## gas-phase reaction GaMe2F → GaMe2 + F
a collision-limit estimate on ωB97M-V//PBE0-D3(BJ) results
remark: not checked against measurements
log10 of an upper bound on the high-pressure rate constant in s⁻¹ (200 °C): -45.3
log10 of an upper bound on the high-pressure rate constant in s⁻¹ (300 °C): -34.5
log10 of an upper bound on the high-pressure rate constant in s⁻¹ (400 °C): -26.8

## gas-phase reaction InMe2(nBu) → InMe2 + nBu
a collision-limit estimate on ωB97M-V//PBE0-D3(BJ) results
remark: not checked against measurements
log10 of an upper bound on the high-pressure rate constant in s⁻¹ (200 °C): -8.3
log10 of an upper bound on the high-pressure rate constant in s⁻¹ (300 °C): -3.4
log10 of an upper bound on the high-pressure rate constant in s⁻¹ (400 °C): 0.0

## gas-phase reaction NBr2 → NBr + Br
a collision-limit estimate on CCSD(T)//PBE0-D3(BJ) results
remark: not checked against measurements
log10 of an upper bound on the high-pressure rate constant in s⁻¹ (200 °C): -0.7
log10 of an upper bound on the high-pressure rate constant in s⁻¹ (300 °C): 2.2
log10 of an upper bound on the high-pressure rate constant in s⁻¹ (400 °C): 4.2

## gas-phase reaction GaCl3(OMe2) → GaCl3 + Me2O
a collision-limit estimate on ωB97M-V//PBE0-D3(BJ) results
remark: not checked against measurements
log10 of an upper bound on the high-pressure rate constant in s⁻¹ (200 °C): 6.5
log10 of an upper bound on the high-pressure rate constant in s⁻¹ (300 °C): 8.4
log10 of an upper bound on the high-pressure rate constant in s⁻¹ (400 °C): 9.8

## gas-phase reaction Sn(CH2tBu)Cl3 → SnCl3 + CH2tBu
a collision-limit estimate on ωB97M-V//PBE0-D3(BJ) results
remark: not checked against measurements
log10 of an upper bound on the high-pressure rate constant in s⁻¹ (200 °C): -11.1
log10 of an upper bound on the high-pressure rate constant in s⁻¹ (300 °C): -5.6
log10 of an upper bound on the high-pressure rate constant in s⁻¹ (400 °C): -1.8

## gas-phase reaction [Li(NMe2)]2 → 2 Li(NMe2)
a collision-limit estimate on ωB97M-V//PBE0-D3(BJ) results
remark: not checked against measurements
log10 of an upper bound on the high-pressure rate constant in s⁻¹ (200 °C): -6.8
log10 of an upper bound on the high-pressure rate constant in s⁻¹ (300 °C): -2.3
log10 of an upper bound on the high-pressure rate constant in s⁻¹ (400 °C): 0.8

## the gas-phase reaction Cu(hfac)2(NMe3) → Cu(hfac)2 + NMe3, hfac: hexafluoroacetylacetonato
a collision-limit estimate on ωB97M-V//PBE0-D3(BJ) results
remark: not checked against measurements
log10 of an upper bound on the high-pressure rate constant in s⁻¹ (200 °C): 9.2
log10 of an upper bound on the high-pressure rate constant in s⁻¹ (300 °C): 10.8
log10 of an upper bound on the high-pressure rate constant in s⁻¹ (400 °C): 11.9

## gas-phase reaction Ge(OEt)4 → Ge(OEt)3 + OEt
a collision-limit estimate on r2SCAN-D4//PBE0-D3(BJ) results
remark: not checked against measurements
log10 of an upper bound on the high-pressure rate constant in s⁻¹ (200 °C): -17.2
log10 of an upper bound on the high-pressure rate constant in s⁻¹ (300 °C): -10.5
log10 of an upper bound on the high-pressure rate constant in s⁻¹ (400 °C): -5.7

## gas-phase reaction Rh(C5Me5)(CO)2 → Rh(C5Me5)(CO) + CO
a collision-limit estimate on PBE0-D3(BJ) results
remark: not checked against measurements; a ground state's spin is unsure
log10 of an upper bound on the high-pressure rate constant in s⁻¹ (200 °C): -7.8
log10 of an upper bound on the high-pressure rate constant in s⁻¹ (300 °C): -3.3
log10 of an upper bound on the high-pressure rate constant in s⁻¹ (400 °C): -0.1

## gas-phase reaction Ti(NMe2)2 → Ti(NMe2) + NMe2
a collision-limit estimate on r2SCAN-D4//PBE0-D3(BJ) results
remark: not checked against measurements
log10 of an upper bound on the high-pressure rate constant in s⁻¹ (200 °C): -18.0
log10 of an upper bound on the high-pressure rate constant in s⁻¹ (300 °C): -11.5
log10 of an upper bound on the high-pressure rate constant in s⁻¹ (400 °C): -6.9

## gas-phase reaction SiF3(Me-amd) → SiF3 + Me-amd, Me-amd: N,N'-dimethylacetamidinato
a collision-limit estimate on r2SCAN-D4//PBE0-D3(BJ) results
remark: not checked against measurements
log10 of an upper bound on the high-pressure rate constant in s⁻¹ (200 °C): -27.2
log10 of an upper bound on the high-pressure rate constant in s⁻¹ (300 °C): -19.0
log10 of an upper bound on the high-pressure rate constant in s⁻¹ (400 °C): -13.2

## gas-phase reaction Rh(CO)3 → Rh(CO)2 + CO
a collision-limit estimate on PBE0-D3(BJ) results
remark: not checked against measurements
log10 of an upper bound on the high-pressure rate constant in s⁻¹ (200 °C): 1.8
log10 of an upper bound on the high-pressure rate constant in s⁻¹ (300 °C): 4.6
log10 of an upper bound on the high-pressure rate constant in s⁻¹ (400 °C): 6.5

## gas-phase reaction MoCl5(NHtBu) → MoCl5 + NHtBu
a collision-limit estimate on ωB97M-V//PBE0-D3(BJ) results
remark: not checked against measurements; unsure, as CCSD(T) disagrees
log10 of an upper bound on the high-pressure rate constant in s⁻¹ (200 °C): 7.5
log10 of an upper bound on the high-pressure rate constant in s⁻¹ (300 °C): 9.7
log10 of an upper bound on the high-pressure rate constant in s⁻¹ (400 °C): 11.3

## the gas-phase reaction SbCl2(NMe2) → SbCl2 + NMe2
a collision-limit estimate on r2SCAN-D4//PBE0-D3(BJ) results
remark: not checked against measurements
log10 of an upper bound on the high-pressure rate constant in s⁻¹ (200 °C): -4.3
log10 of an upper bound on the high-pressure rate constant in s⁻¹ (300 °C): -0.3
log10 of an upper bound on the high-pressure rate constant in s⁻¹ (400 °C): 2.6

## the gas-phase reaction Mg(NCO)2 → Mg(NCO) + NCO
a collision-limit estimate on ωB97M-V//PBE0-D3(BJ) results
remark: not checked against measurements
log10 of an upper bound on the high-pressure rate constant in s⁻¹ (200 °C): -32.6
log10 of an upper bound on the high-pressure rate constant in s⁻¹ (300 °C): -23.6
log10 of an upper bound on the high-pressure rate constant in s⁻¹ (400 °C): -17.3

## the gas-phase reaction GeH2(PMe3) → GeH2 + PMe3
a collision-limit estimate on CCSD(T)//PBE0-D3(BJ) results
remark: not checked against measurements
log10 of an upper bound on the high-pressure rate constant in s⁻¹ (200 °C): 1.8
log10 of an upper bound on the high-pressure rate constant in s⁻¹ (300 °C): 4.4
log10 of an upper bound on the high-pressure rate constant in s⁻¹ (400 °C): 6.3

## the gas-phase reaction Ga(tBu)3 → Ga(tBu)2 + tBu
a collision-limit estimate on PBE0-D3(BJ) results
remark: not checked against measurements
log10 of an upper bound on the high-pressure rate constant in s⁻¹ (200 °C): -4.1
log10 of an upper bound on the high-pressure rate constant in s⁻¹ (300 °C): 0.3
log10 of an upper bound on the high-pressure rate constant in s⁻¹ (400 °C): 3.4

## the gas-phase reaction TiCp2Me2 → TiCp2Me + Me
a collision-limit estimate on PBE0-D3(BJ) results
remark: not checked against measurements
log10 of an upper bound on the high-pressure rate constant in s⁻¹ (200 °C): 1.1
log10 of an upper bound on the high-pressure rate constant in s⁻¹ (300 °C): 4.2
log10 of an upper bound on the high-pressure rate constant in s⁻¹ (400 °C): 6.4

## gas-phase reaction WOF4(NH3) → WOF4 + NH3
a collision-limit estimate on r2SCAN-D4//PBE0-D3(BJ) results
remark: not checked against measurements
log10 of an upper bound on the high-pressure rate constant in s⁻¹ (200 °C): 6.3
log10 of an upper bound on the high-pressure rate constant in s⁻¹ (300 °C): 8.2
log10 of an upper bound on the high-pressure rate constant in s⁻¹ (400 °C): 9.5

## the gas-phase reaction CH3F → CH3 + F
a collision-limit estimate on CCSD(T)//PBE0-D3(BJ) results
remark: not checked against measurements
log10 of an upper bound on the high-pressure rate constant in s⁻¹ (200 °C): -33.2
log10 of an upper bound on the high-pressure rate constant in s⁻¹ (300 °C): -24.4
log10 of an upper bound on the high-pressure rate constant in s⁻¹ (400 °C): -18.2

## gas-phase reaction Si(NMe2)3(OCH2CF3) → Si(NMe2)3 + OCH2CF3
a collision-limit estimate on CCSD(T)//PBE0-D3(BJ) results
remark: not checked against measurements
log10 of an upper bound on the high-pressure rate constant in s⁻¹ (200 °C): -36.9
log10 of an upper bound on the high-pressure rate constant in s⁻¹ (300 °C): -26.7
log10 of an upper bound on the high-pressure rate constant in s⁻¹ (400 °C): -19.6

## gas-phase reaction TeH(CF3) → TeH + CF3
a collision-limit estimate on CCSD(T)//PBE0-D3(BJ) results
remark: not checked against measurements; spin-orbit coupling is treated only roughly
log10 of an upper bound on the high-pressure rate constant in s⁻¹ (200 °C): -6.2
log10 of an upper bound on the high-pressure rate constant in s⁻¹ (300 °C): -2.1
log10 of an upper bound on the high-pressure rate constant in s⁻¹ (400 °C): 0.7

## gas-phase reaction BFCl2 → BFCl + Cl
a collision-limit estimate on ωB97M-V//PBE0-D3(BJ) results
remark: not checked against measurements
log10 of an upper bound on the high-pressure rate constant in s⁻¹ (200 °C): -39.2
log10 of an upper bound on the high-pressure rate constant in s⁻¹ (300 °C): -29.3
log10 of an upper bound on the high-pressure rate constant in s⁻¹ (400 °C): -22.4

## gas-phase reaction YCp2Et → YCp2 + Et
a collision-limit estimate on r2SCAN-D4//PBE0-D3(BJ) results
remark: not checked against measurements
log10 of an upper bound on the high-pressure rate constant in s⁻¹ (200 °C): -8.9
log10 of an upper bound on the high-pressure rate constant in s⁻¹ (300 °C): -4.0
log10 of an upper bound on the high-pressure rate constant in s⁻¹ (400 °C): -0.5

## gas-phase reaction Zr(OMe)3(OiPr) → Zr(OMe)3 + OiPr
a collision-limit estimate on ωB97M-V//PBE0-D3(BJ) results
remark: not checked against measurements
log10 of an upper bound on the high-pressure rate constant in s⁻¹ (200 °C): -32.6
log10 of an upper bound on the high-pressure rate constant in s⁻¹ (300 °C): -23.4
log10 of an upper bound on the high-pressure rate constant in s⁻¹ (400 °C): -16.9

## the gas-phase reaction Hf(SiH3)4 → Hf(SiH3)3 + SiH3
a collision-limit estimate on PBE0-D3(BJ) results
remark: not checked against measurements
log10 of an upper bound on the high-pressure rate constant in s⁻¹ (200 °C): -9.0
log10 of an upper bound on the high-pressure rate constant in s⁻¹ (300 °C): -4.2
log10 of an upper bound on the high-pressure rate constant in s⁻¹ (400 °C): -0.9

## gas-phase reaction MoBr → Mo + Br
a collision-limit estimate on ωB97M(2)//PBE0-D3(BJ) results
remark: not checked against measurements
log10 of an upper bound on the high-pressure rate constant in s⁻¹ (200 °C): -20.9
log10 of an upper bound on the high-pressure rate constant in s⁻¹ (300 °C): -14.7
log10 of an upper bound on the high-pressure rate constant in s⁻¹ (400 °C): -10.4

## gas-phase reaction GaMe2Cl → GaMeCl + Me
a collision-limit estimate on ωB97M-V//PBE0-D3(BJ) results
remark: not checked against measurements
log10 of an upper bound on the high-pressure rate constant in s⁻¹ (200 °C): -16.3
log10 of an upper bound on the high-pressure rate constant in s⁻¹ (300 °C): -10.2
log10 of an upper bound on the high-pressure rate constant in s⁻¹ (400 °C): -6.0

## gas-phase reaction [In(OtBu)]2 → 2 In(OtBu)
a collision-limit estimate on ωB97M-V//PBE0-D3(BJ) results
remark: not checked against measurements
log10 of an upper bound on the high-pressure rate constant in s⁻¹ (200 °C): 3.3
log10 of an upper bound on the high-pressure rate constant in s⁻¹ (300 °C): 6.2
log10 of an upper bound on the high-pressure rate constant in s⁻¹ (400 °C): 8.2

## the gas-phase reaction SrI2 → SrI + I
a collision-limit estimate on ωB97M-V//PBE0-D3(BJ) results
remark: not checked against measurements
log10 of an upper bound on the high-pressure rate constant in s⁻¹ (200 °C): -22.6
log10 of an upper bound on the high-pressure rate constant in s⁻¹ (300 °C): -15.9
log10 of an upper bound on the high-pressure rate constant in s⁻¹ (400 °C): -11.2

## the gas-phase reaction Hf(NH2)2(NMe2)2 → Hf(NH2)(NMe2)2 + NH2
a collision-limit estimate on r2SCAN-D4//PBE0-D3(BJ) results
remark: not checked against measurements
log10 of an upper bound on the high-pressure rate constant in s⁻¹ (200 °C): -28.1
log10 of an upper bound on the high-pressure rate constant in s⁻¹ (300 °C): -20.1
log10 of an upper bound on the high-pressure rate constant in s⁻¹ (400 °C): -14.5

## gas-phase reaction HfCl3(Me-amd) → HfCl2(Me-amd) + Cl, Me-amd: N,N'-dimethylacetamidinato
a collision-limit estimate on CCSD(T)//PBE0-D3(BJ) results
remark: not checked against measurements
log10 of an upper bound on the high-pressure rate constant in s⁻¹ (200 °C): -39.0
log10 of an upper bound on the high-pressure rate constant in s⁻¹ (300 °C): -29.3
log10 of an upper bound on the high-pressure rate constant in s⁻¹ (400 °C): -22.6